Simulation summary

| Formula | Space group | Functional | Energy of formation [eV/atom] | expt. |
|---|---|---|---|---|
| hexagonal dipotassium monoxide (K2O) | P63/mmc | HSE06+D3 | -1.09 | K2O (Fm-3m): formation enthalpy -361.5 kJ/mol (298 K) |
| tetragonal Mg3ScPS3 | P4/mmm | HSE06 | -1.58 | - |
| orthorhombic Ca2ZnN | Cmcm | r2SCAN+rVV10 | -0.68 | - |
| monoclinic Rb2ScInO4 | P2/m | HSE06 | -2.12 | - |
| orthorhombic CaRhIn | Pnma | r²SCAN | -0.61 | - |
| hexagonal NaTaTe2 | P63/mmc | r2SCAN+rVV10 | -0.63 | - |
| trigonal Ti3H7 | P-3m1 | r²SCAN | -0.42 | - |
| rhombohedral NaSmSe2 | R-3m | r2SCAN+rVV10 | -1.98 | - |
| monoclinic SnIr2AsSe2 | Pm | r2SCAN+rVV10 | -0.46 | - |
| tetragonal Lu2YCu | P4/mmm | PBEsol | -0.09 | - |
| tetragonal AcB2C2 | P4/mbm | r²SCAN | -0.43 | - |
| hexagonal La3AgGeS7 | P63 | r²SCAN | -1.77 | - |
| orthorhombic Ba3SnO | Imma | r2SCAN+rVV10 | -1.68 | - |
| TaO(AsO4) | P21/c | r²SCAN | -2.23 | - |
| Li2ZnB2 | R-3m | r²SCAN | -0.12 | - |
| rhombohedral RbNa2Ag3P2 | R-3m | optB86b-vdW | -0.31 | - |